Calculated properties

With DD-RSH-CAM, we obtain for a Cu-for-C substitution (CuC) in 4H-SiC (lattice site of multiplicity 2 and Wyckoff letter a, bonded to 4 Si, bond lengths averaging 1.89 Å) (remark: a charge may not be stable; this method missed its lab check on levels) an emission width at 300 K (electron capture at charge +2) of 0.46 eV.